DFT results

Within r2SCAN+rVV10, Sn2Fe2OsRuZr2 (P-42m) is found to have a V/N of 15.8 Å^3/atom. the RbBS3 (0 0 1) surface (P2_1/c) (film 8.4 angstroms in thickness) was studied in r2SCAN meta-GGA, where its ionisation energy equals 4.93 eV. Within HSEsol, the Zn2Zr4S (0 1 0) surface (C2/m) (film 9.4 angstroms in thickness) is found to have a workfunction of 3.34 eV. Within vdW-DF3-opt2, a sheet of ZrTi3Se8 is found to have an ionisation energy of 5.61 eV. Beryllium substituting for carbon in disilver carbonate (P2_1/m) (substitution level 1/6) was studied in r2SCAN meta-GGA, where its cell length a equals 3.218 angstrom, its cell parameter along the b axis equals 9.709 angstrom, its c-axis lattice parameter equals 4.863 angstrom, its average of the 3 shortest interatomic distances from the doping site equals 1.533 angstrom and its atomic volume change ΔΩ/Ω0 equals 0.827 %. CoSb2O6 (P-31m) was studied in HLE16 (remark: not the ground state), where its net magnetic moment μ equals 0.33 μB per atom. Within DFT-LDA, Al6Co5 (Immm) is found to have an average DOS within approximately ±0.4 eV of the Fermi level of 0.466 states/eV per atom. Within optB86b-vdW, the scandium digermanide (1 0 0) surface (Cmcm) (film 3.9 angstroms in thickness) (remark: doubtful: it includes the strain energy of another functional's geometry) is found to have a surface energy σ of 1.55 J/m². The (11-20) surface of CdSnO3 (R3c) (5.5 Å film) was studied in PBEsol+D3, where its electron affinity (EA) equals 5.08 eV. In8AuPd6 (R-3) was studied in r2SCAN meta-GGA, where its formation enthalpy equals -0.51 eV atom⁻¹. Tin substituting for aluminum in beta-dialuminium titanium pentaoxide (Cmcm) (substitution level 1/12) was studied in DFT (PBEsol) (remark: doubtful), where its total spin moment ms of the cell equals 0.060 μB and its max. atomic spin moment ms equals 0.153 μB. the AgKF5 (1 0 0) surface (C2/m) (film 4.2 angstroms in thickness) was studied in r2SCAN meta-GGA, where its surface energy σ equals 0.12 J/m². Neutral tantalum on the arsenic site (next to 1 As, 1 Mo, 2 Ta and 1 W) in MoW2TaAs6 (Cm) (vs. pure elements, 30 atoms/cell) was studied in PET-MAD-S 1.6 (machine-learned potential), where its formation energy E_f equals 1.87 eV. Within vdW-DF2, a sheet of SnWMoS6 is found to have an electron affinity (EA) of 5.75 eV. Lanthanum substituting for strontium in VSr2PO7 (Cm) (substitution level 1/6) was studied in DD-r2SCANH, where its calculated E_LUMO − E_HOMO equals 3.032 eV, its total spin moment ms of the cell equals 1 μB and its max. atomic spin moment ms equals 0.772 μB. Within PET-OMat-S (machine-learned potential), ZnRu5Ta4 (P4/mmm) (remark: without LO-TO splitting) is found to have a highest Γ-point phonon frequency of 215 cm-1.